Mg2O8Pt3 [C2/m, No. 12] by r2SCAN -> ⟨ħω_LO⟩ 66 meV
BiInTe [Pnma, No. 62] by r²SCAN+rVV10 and r²SCAN -> ⟨ħω_LO⟩ 17 meV
SiTe [C2, No. 5] by r²SCAN+rVV10 and r²SCAN -> ⟨ħω_LO⟩ 20 meV
Ba3SiO [Pnma] by r²SCAN+rVV10 and r²SCAN -> ⟨ħω_LO⟩ 28 meV
AuCl [I41/amd, No. 141] by r²SCAN+rVV10 and r²SCAN -> ⟨ħω_LO⟩ 21 meV
KI [Fm-3m] by r²SCAN+rVV10 and r²SCAN -> ⟨ħω_LO⟩ 18 meV
Ag2Cs2S4Ti [P42/mcm, No. 132] by r²SCAN+rVV10 and r²SCAN -> ⟨ħω_LO⟩ 19 meV
BaYAgTe2Se [Cmcm] by r²SCAN+rVV10 and r²SCAN -> ⟨ħω_LO⟩ 20 meV
BiCaSe4Y [P2/m, No. 10] by r²SCAN+rVV10 and r²SCAN -> ⟨ħω_LO⟩ 24 meV
F7ScSr2 [P21/c, No. 14] by r2SCAN -> ⟨ħω_LO⟩ 50 meV
KNiPS4 [P42/mnm, No. 136] by r²SCAN+rVV10 and r²SCAN -> ⟨ħω_LO⟩ 27 meV
MgS4Y2 [Cmc21, No. 36] by r2SCAN -> ⟨ħω_LO⟩ 41 meV
Ba2S4Sn [Ama2, No. 40] by r²SCAN+rVV10 and r²SCAN -> ⟨ħω_LO⟩ 25 meV
Ca3MgTe4 [P4/mmm, No. 123] by r²SCAN+rVV10 and r²SCAN -> ⟨ħω_LO⟩ 17 meV
Sr2Ta2O7 [C2/m] by r2SCAN -> ⟨ħω_LO⟩ 59 meV
AgCu2NbSe4 [P-42m, No. 111] by r²SCAN+rVV10 and r²SCAN -> ⟨ħω_LO⟩ 26 meV